Ag8SeF6 (R-3) / r2SCAN (remark: elastically unstable) / calculated density 7.15 g cm⁻³
SrCa<sub>2</sub>V<sub>2</sub>O<sub>8</sub> (R-3m, rhombohedral) / r2SCAN (remark: elastically unstable) / calculated density 3.89 g cm⁻³
AgSbO(SeO<sub>3</sub>)<sub>2</sub> (Cmcm, orthorhombic) / r2SCAN+rVV10 / calculated density 5.55 g cm⁻³
CsPaPuO<sub>6</sub> (Imma, orthorhombic) / r2SCAN / calculated density 6.66 g cm⁻³
mercury(II) sulfide (HgS) (P6<sub>3</sub>/m, hexagonal) / r2SCAN+rVV10 / calculated density 6.29 g cm⁻³ [experiment: HgS (phase not stated): density = 8.09 g/cm³]
DyNiSb<sub>2</sub> (P4/nmm, tetragonal) / r2SCAN / calculated density 8.75 g cm⁻³
Sr<sub>2</sub>MgZnBi<sub>4</sub> (I-4m2, tetragonal) / r2SCAN+rVV10 / calculated density 7.53 g cm⁻³
W3Se2S4 (P3m1) / r2SCAN+rVV10 / calculated density 7.93 g cm⁻³
digallium trisulfide (Ga<sub>2</sub>S<sub>3</sub>) (C2/m, monoclinic) / r2SCAN+rVV10 / calculated density 3.48 g cm⁻³ [experiment: Ga2S3 (hexagonal): density = 3.7 g/cm³]
Ba3NdRu2O9 (P63/mmc) / r2SCAN / calculated density 6.55 g cm⁻³
PdPtAuSn (F-43m, cubic) / r2SCAN / calculated density 15.1 g cm⁻³
BaBi<sub>2</sub>F<sub>8</sub> (C2/m, monoclinic) / r2SCAN (remark: elastically unstable) / calculated density 7.04 g cm⁻³
AgZn<sub>6</sub>Ga<sub>5</sub> (Pmmm, orthorhombic) / r2SCAN (remark: elastically unstable) / calculated density 7.05 g cm⁻³
SrCoN (P4<sub>2</sub>/mmc, tetragonal) / r2SCAN / calculated density 5.26 g cm⁻³
Ni2Pt (I41/amd) / r2SCAN / calculated density 14 g cm⁻³
CaPd<sub>4</sub>Bi (F-43m, cubic) / r2SCAN / calculated density 10 g cm⁻³
Cs<sub>2</sub>UW<sub>3</sub>O<sub>12</sub> (P2/m, monoclinic) / r2SCAN+U / calculated density 7.01 g cm⁻³
Rb<sub>2</sub>GeSe<sub>3</sub> (C2/m, monoclinic) / r2SCAN+rVV10 (remark: elastically unstable) / calculated density 3.96 g cm⁻³
oxovanadium(V) phosphate (VO(PO<sub>4</sub>)) (C2/m, monoclinic) / r2SCAN+rVV10 (remark: elastically unstable) / calculated density 3.35 g cm⁻³
AlCrTaO<sub>6</sub> (P4<sub>2</sub>nm, tetragonal) / r2SCAN+U / calculated density 6.56 g cm⁻³
Ta<sub>3</sub>MnRu<sub>4</sub> (Pmmm, orthorhombic) / r2SCAN / calculated density 13.6 g cm⁻³
MnRh<sub>3</sub>S<sub>4</sub> (P-43m, cubic) / r2SCAN (remark: elastically unstable) / calculated density 5.23 g cm⁻³
Sr<sub>4</sub>ScMoO<sub>8</sub> (P2/m, monoclinic) / r2SCAN+U / calculated density 5.09 g cm⁻³
Ag<sub>3</sub>InTiSe<sub>4</sub> (P-43m, cubic) / r2SCAN+rVV10 (remark: elastically unstable) / calculated density 5.35 g cm⁻³
Al<sub>2</sub>SiO (I-42d, tetragonal) / r2SCAN (remark: elastically unstable) / calculated density 2.63 g cm⁻³
NaLiYb<sub>2</sub>F<sub>8</sub> (Cmcm, orthorhombic) / r2SCAN / calculated density 5.98 g cm⁻³
YAl2Sn2 (Cmcm) / r2SCAN (remark: elastically unstable) / calculated density 5.70 g cm⁻³
Tl4Si5O12 (C2/c) / r2SCAN / calculated density 5.39 g cm⁻³
CsPdAlF6 (Pnma) / r2SCAN / calculated density 4.56 g cm⁻³
Ag<sub>3</sub>SbO<sub>4</sub> (P4<sub>1</sub>22, tetragonal) / r2SCAN / calculated density 7.58 g cm⁻³
Sc6VO12 (R-3) / r2SCAN / calculated density 4.06 g cm⁻³
C<sub>15</sub>H<sub>19</sub>IN<sub>2</sub>O<sub>4</sub>S<sub>2</sub> (P1, triclinic) / r2SCAN+rVV10 / calculated density 1.81 g cm⁻³